When HfTiCoNi [Amm2] (at the lattice parameters of HfZrCoNi) is calculated with DFT (PBEsol), the lowest optical phonon frequency at Γ (imaginary shown as negative) is 106.0 cm⁻¹.
We ran DFT (PBEsol) on CrCo₂Al [I4/mmm] and found that its N(E) within ~0.4 eV of EF is 0.934 states/eV per atom, its spin polarization ratio near the Fermi energy is 88.35 % and its largest single-site spin moment (m_max) is 1.458 μB.